First-principles data

monoclinic (P21/c) ZrO2 with Si on 6.25% of the cation sites, clamped to the polar phase's (001) plane at -1% biaxial strain, in its own lowest orientation, one quasi-random Zr30Si2O64 cell | DFT-PBEsol (remark: not checked against measurements; the monoclinic phase is strongly distorted) | relative energy (polar Pca2_1 film = 0) -27.3 meV per formula unit
polar orthorhombic (Pca21) Hf$_{0.5}$Zr$_{0.5}$O$_2$ with Ca on 3.12% of the cation sites and compensating vacancies on 1.56% of the O sites, Zr$_{16}$Hf$_{15}$CaO$_{63}$ SQS supercell, one configuration, matched to the polar phase's (111) plane at +2% biaxial strain, own lowest-energy orientation | DFT-r2SCAN (remark: not checked against measurements) | relative energy (polar Pca2_1 film = 0) 0.0 meV per formula unit
polar orthorhombic (Pca21) ZrO2 with Ca on 3.12% of the cation sites and compensating vacancies on 1.56% of the O sites, clamped to the polar phase's (111) plane at 0% biaxial strain, in its own lowest orientation, one quasi-random Zr31CaO63 cell | DFT (LDA) (remark: not checked against measurements) | relative energy (polar Pca2_1 film = 0) 0.0 meV per formula unit
antipolar orthorhombic (Pbca) ZrO2 with Ba on 3.12% of the cation sites and compensating vacancies on 1.56% of the O sites, clamped to the polar phase's (001) plane at -1% biaxial strain, in its own lowest orientation, one quasi-random Zr31BaO63 cell | DFT (LDA) (remark: not checked against measurements) | relative energy (polar Pca2_1 film = 0) -17.4 meV per formula unit
Pbcn-phase Hf$_{0.5}$Zr$_{0.5}$O$_2$, Hf$_{16}$Zr$_{16}$O$_{64}$ SQS supercell, one configuration, matched to the polar phase's (001) plane at -3% biaxial strain, own lowest-energy orientation | r2SCAN+rVV10 (remark: not checked against measurements) | relative energy (polar Pca2_1 film = 0) 19.2 meV per formula unit
(Y, Ta) co-doped monoclinic ZrO$_2$ (P21/c) with 6.25% Y and 6.25% Ta on the cation sites, Zr$_{28}$Y$_2$Ta$_2$O$_{64}$ SQS supercell, one configuration, matched to the polar phase's (001) plane at +2% biaxial strain, own lowest-energy orientation | HSE06 on r2SCAN+rVV10 geometries (remark: not checked against measurements) | relative energy (polar Pca2_1 film = 0) -92.3 meV per formula unit
monoclinic (P21/c) HfO2 with Si on 6.25% of the cation sites, clamped to the polar phase's (001) plane at -3% biaxial strain, in its own lowest orientation, one quasi-random Hf30Si2O64 cell | HSE06 on r2SCAN+rVV10 geometries (remark: not checked against measurements) | relative energy (polar Pca2_1 film = 0) -58.1 meV per formula unit
Ti-doped monoclinic ZrO$_2$ (P21/c) with 6.25% of cation sites substituted, Zr$_{30}$Ti$_2$O$_{64}$ SQS supercell, one configuration, matched to the polar phase's (111) plane at +1% biaxial strain, own lowest-energy orientation | DFT-r2SCAN (remark: not checked against measurements) | relative energy (polar Pca2_1 film = 0) 16.9 meV per formula unit